Compound  Symmetry  Case  Functional  Result
Ca8MnGe7O24  P-1  -  r2SCANh  density 5.14 g/cm³; energy above competing phases 60 meV/atom
Fe2 Ge1 Si1  P4/mmm  (001)-oriented surface, no spin  r²SCAN  surface energy 1.4 J/m2